Computed values

O-site F in amorphous In-Zn mixed oxide ([In]:[Zn] = 2:1), charge -1, as a fluoride ion, with two electrons trapped near it, with F bonded to In at 2.14 Å, Zn at 2.20 Å, Zn at 2.30 Å, In at 2.41 Å; r2SCAN (remark: a learned potential made the glass; in a larger cell the conduction band may take its electrons); highest harmonic vibrational frequency of the defect atoms (host fixed): 386 1/cm; Bader charge of that F: -0.79 e
fluorine interstitial (F_i) in a-In-Ga-Zn-O with In:Ga:Zn = 1:3:2, charge -1, as a fluoride ion, with F bonded to Zn at 2.04 Å, In at 2.22 Å, In at 2.23 Å; r2SCAN (remark: a learned potential made the glass); highest harmonic vibrational frequency of the defect atoms (host fixed): 394 1/cm; Bader charge of that F: -0.79 e
fluorine interstitial (F_i) in a-In-Ga-Zn-O with In:Ga:Zn = 3:1:1, charge -1, as a fluoride ion, with F bonded to In at 2.15 Å, In at 2.27 Å; r2SCAN (remark: a learned potential made the glass); highest harmonic vibrational frequency of the defect atoms (host fixed): 333 1/cm; Bader charge of that F: -0.79 e
F on O's site in amorphous In-Ga-Zn oxide (In:Ga:Zn = 1:2:1), charge -1, as a fluoride ion, with two electrons trapped near it, with F bonded to Zn at 2.01 Å, Ga at 2.15 Å; r2SCAN (remark: a learned potential made the glass; the ion has left its site, so it's more like an interstitial near a neutral vacancy); highest harmonic vibrational frequency of the defect atoms (host fixed): 345 1/cm; Bader charge of that F: -0.81 e
F_O in low-density a-InGaZnO4 (5.24 g/cm³), charge -1, as a fluoride ion, with two electrons trapped near it, with F bonded to Zn at 2.04 Å, In at 2.22 Å, In at 2.25 Å; r2SCAN (remark: a learned potential made the glass; the ion has left its site, so it's more like an interstitial near a neutral vacancy); highest harmonic vibrational frequency of the defect atoms (host fixed): 348 1/cm; Bader charge of that F: -0.79 e
O-site F in amorphous In-Ga mixed oxide ([In]:[Ga] = 1:1), charge -1, as a fluoride ion, with two electrons trapped near it, with F bonded to Ga at 1.98 Å, In at 2.27 Å; r2SCAN (remark: a learned potential made the glass); highest harmonic vibrational frequency of the defect atoms (host fixed): 378 1/cm; Bader charge of that F: -0.82 e
fluorine substituting for oxygen in amorphous indium gallium zinc oxide (In:Ga:Zn = 1:4:1), charge +1, as a fluoride ion, with F bonded to Ga at 1.91 Å, Ga at 1.95 Å; r2SCAN (remark: a learned potential made the glass); highest harmonic vibrational frequency of the defect atoms (host fixed): 436 1/cm; Bader charge of that F: -0.79 e
nitrogen substituting for oxygen in amorphous indium gallium zinc oxide (In:Ga:Zn = 1:1:2), charge -1, as a nitride ion, with N bonded to Zn at 1.88 Å, Zn at 1.92 Å, Zn at 2.02 Å, In at 2.14 Å; r2SCAN (remark: a learned potential made the glass); highest harmonic vibrational frequency of the defect atoms (host fixed): 635 1/cm; Bader charge of that N: -1.51 e
F on O's site in amorphous In-Zn oxide (In:Zn = 1:1), charge -1, as a fluoride ion, with two electrons trapped near it, with F bonded to In at 2.18 Å, In at 2.22 Å, In at 2.53 Å; r2SCAN (remark: a learned potential made the glass; in a larger cell the conduction band may take its electrons); highest harmonic vibrational frequency of the defect atoms (host fixed): 364 1/cm; Bader charge of that F: -0.82 e
fluorine substituting for oxygen in amorphous indium gallium zinc oxide (In:Ga:Zn = 4:1:1), charge -1, as a fluoride ion, with two electrons trapped near it, with F bonded to In at 2.15 Å, In at 2.23 Å, In at 2.25 Å; r2SCAN (remark: a learned potential made the glass; in a larger cell the conduction band may take its electrons); highest harmonic vibrational frequency of the defect atoms (host fixed): 412 1/cm; Bader charge of that F: -0.81 e
F on O's site in amorphous In-Zn oxide (In:Zn = 1:3), charge -1, as a fluoride ion, with two electrons trapped near it, with F bonded to In at 2.10 Å, Zn at 2.30 Å, Zn at 2.33 Å, Zn at 2.34 Å; r2SCAN (remark: a learned potential made the glass; in a larger cell the conduction band may take its electrons); highest harmonic vibrational frequency of the defect atoms (host fixed): 390 1/cm; Bader charge of that F: -0.80 e
fluorine interstitial (F_i) in a-In-Ga-Zn-O with In:Ga:Zn = 2:1:2, charge -1, as a fluoride ion, with F bonded to Zn at 2.06 Å, In at 2.10 Å, Zn at 2.14 Å; r2SCAN (remark: a learned potential made the glass); highest harmonic vibrational frequency of the defect atoms (host fixed): 438 1/cm; Bader charge of that F: -0.80 e
one added water molecule (whole or as two hydroxyls) in amorphous Ga-Zn oxide (Ga:Zn = 2:1), charge 0, as a whole molecule, with O bonded to Zn at 2.14 Å; r2SCAN (remark: a learned potential made the glass); highest harmonic vibrational frequency of the defect atoms (host fixed): 3558 1/cm; Bader charge of that O: -1.27 e
chlorine substituting for oxygen in amorphous indium gallium zinc oxide (In:Ga:Zn = 1:1:4), charge -1, as a chloride ion, with two electrons trapped near it, with Cl bonded to Zn at 2.32 Å, Ga at 2.38 Å, Zn at 2.60 Å; r2SCAN (remark: a learned potential made the glass); highest harmonic vibrational frequency of the defect atoms (host fixed): 284 1/cm; Bader charge of that Cl: -0.67 e
O-site F in amorphous In-Ga mixed oxide ([In]:[Ga] = 1:5), charge +1, as a fluoride ion, with F bonded to Ga at 1.98 Å, Ga at 2.08 Å; r2SCAN (remark: a learned potential made the glass); highest harmonic vibrational frequency of the defect atoms (host fixed): 402 1/cm; Bader charge of that F: -0.81 e
O-site F in amorphous In-Ga mixed oxide ([In]:[Ga] = 1:2), charge +1, as a fluoride ion, with F bonded to Ga at 1.92 Å, Ga at 2.01 Å, In at 2.48 Å; r2SCAN (remark: a learned potential made the glass); highest harmonic vibrational frequency of the defect atoms (host fixed): 493 1/cm; Bader charge of that F: -0.80 e